- LiGaC [P63/mmc]: GGA-PBE hole mass (harmonic mean over directions) 0.329 m_e, shear modulus (Hill average) 41.91 GPa, Young's modulus (Hill average) 105.8 GPa, elastic constant C11 255.3 GPa, elastic constant C12 139.8 GPa
- RuCo₂Ni [Pmm2, #25]: revPBE net moment 1.02 μB/atom
- WNb₂SnS₈ [C2/m, #12]: GFN1-xTB (tight binding) bulk modulus 46 GPa
- Y₂ScBN₄ [Cm, #8]: GGA-PBEsol (remark: without LO-TO splitting) top optical phonon 1607 cm-1
- PtMo₃Se₅Te₃ [P3m1, #156]: MS2 density of states within about 0.4 eV of the Fermi level 0.230 states/eV per atom
- Ga₂Al₄As₃Sb₃ [Cm, #8]: GGA-PBEsol lattice constant a 18.14 Å, lattice constant b 4.187 Å, lattice constant c 8.385 Å, density 4.489 g/cm³, mean distance to the nearest neighbour 2.507 Å, β of the conventional cell 103.3 °
- BaPd₂SbBi [Pmm2, #25], (001) plane strained biaxially by -1.2%: GGA-PBE calculated band gap 0.00 eV
- WAs2 [I4/mmm]: PET-OMAD-S (machine-learned potential) volume 18.3 Å³/atom
- MgCdHgSe₃ [P3m1, #156]: GGA-PBEsol (remark: without LO-TO splitting) top optical phonon 282 cm-1
- PdPb₄ [Ccce, #68], +1% uniaxial deformation along [010], cell otherwise fixed: GGA-PBE (remark: doubtful) density of states within about 0.2 eV of the Fermi level 0.488 states/eV per atom
- InAlP₂ [R3m, #160], pressure: 8 GPa: MACE-MPA-0 (machine-learned potential) volume 21.7 Å³/atom
- lonsdaleite (carbon) [P6₃/mmc, #194]: revPBE bulk modulus 411 GPa; vs experiment: C (diamond, Fd-3m): bulk modulus 444.8 GPa (single crystal, 298 K, from measured c11 and c12, Brillouin scattering)